Simulation summary

We ran DFT (LDA) on GaAl in Pm and found that its density of states within about 0.4 eV of the Fermi level is 0.373 states/eV per atom.